* FeB2O4 (011) surface (#2), B-terminated, with 2 O beneath: r2SCAN+U empty surface states below conduction bottom 0.12 eV, tensile surface stress averaged over directions 1.3 N/m
* Gd2GeO5 (Pnma), (001) surface, ending in O over Gd: DFT (r2SCAN) empty surface states below conduction bottom 2.27 eV, tensile surface stress averaged over directions 2.6 N/m
* TlBi2Cl7 (P-1), (100) surface, ending in Cl over Tl and Cl: r2SCAN+rVV10 empty surface states below conduction bottom 0.29 eV, tensile surface stress averaged over directions 0.0 N/m
* MnFeSi2O6 (010) surface (#15), terminated by half a plane of Fe, with 2 O beneath: r2SCAN+U empty surface states below conduction bottom 0.50 eV, tensile surface stress averaged over directions 1.4 N/m
* Rb3TiF7 (100) surface (#127), Rb-terminated, with F beneath: DFT (r2SCAN) empty surface states below conduction bottom 0.10 eV, tensile surface stress averaged over directions 0.2 N/m
* Ag2B2Se3S (001) surface (#5), terminated by half a plane of S, with B beneath: DFT (r2SCAN) empty surface states below conduction bottom 0.58 eV, tensile surface stress averaged over directions 0.8 N/m
* beta-Si3N4 (P63/m), (0001) surface, ending in Si3N4 over Si3N4: DFT (r2SCAN) empty surface states below conduction bottom 2.19 eV, tensile surface stress averaged over directions 0.2 N/m
* Be2Sn2AsP3 (100) surface (#5), terminated by half a plane of P, with BeSn beneath: DFT (r2SCAN) empty surface states below conduction bottom 0.40 eV, tensile surface stress averaged over directions 0.9 N/m
* parakeldyshite (Na2ZrSi2O7), (001) slab, NaO-terminated, with SiO beneath: DFT (r2SCAN) empty surface states below conduction bottom 1.37 eV, tensile surface stress averaged over directions 1.4 N/m
* K3FeO4 (Pnma), (001) surface, ending in K2O over O: r2SCAN+U empty surface states below conduction bottom 0.16 eV, tensile surface stress averaged over directions 0.2 N/m
* Rb2MnCl4 (I4/mmm), (101) surface, ending in half a plane of Cl over Rb: r2SCAN+U+rVV10 empty surface states below conduction bottom 0.18 eV, tensile surface stress averaged over directions 0.0 N/m
* C8H24Cl4N2Pb (110) surface (#36), terminated by half a plane of H, with H (out of 3 H), H (out of H2Cl), C, C (out of CCl), half a plane of H, H, half a plane of H, half a plane of H, C, Cl (out of CCl), C, H, HCl (out of H2Cl), 2 H (out of 3 H), half a plane of H and Pb beneath: r2SCAN+rVV10 empty surface states below conduction bottom 0.14 eV, tensile surface stress averaged over directions 0.0 N/m
* Bi2Se3 (10-1) surface (#11), Se-terminated, with Se and Bi beneath: r2SCAN+rVV10 empty surface states below conduction bottom 0.25 eV, tensile surface stress averaged over directions 0.0 N/m
* MgSiAsP (010) surface (#9), As-terminated, with Mg beneath: DFT (r2SCAN) empty surface states below conduction bottom 0.35 eV, tensile surface stress averaged over directions 1.0 N/m
* AgMnPO4 (P-1), (010) surface, ending in Ag over O (out of AgO), Ag (out of AgO) and PO: r2SCAN+U empty surface states below conduction bottom 0.12 eV, tensile surface stress averaged over directions 0.1 N/m
* orthorhombic antiperovskite Ca3GeO (001) surface (#62), terminated by 2 Ca, with Ca beneath: DFT (r2SCAN) (remark: The ionisation energy lies outside the usual range, so it may be wrong) empty surface states below conduction bottom 0.28 eV, tensile surface stress averaged over directions 0.7 N/m